Simulation summary

formula & method & remark & shortest Cl–W interatomic distance at charge -1 [angstrom] & net atomic charge of Cl from Bader analysis, charge state -1 [e] \\
\hline
free-standing monolayer 2H-WS2 with Cl replacing S next to a vacancy of S in the opposite S plane & DFT-HSE06 & such sites, shapes and spins missed their lab check & 2.44 & -0.58 \\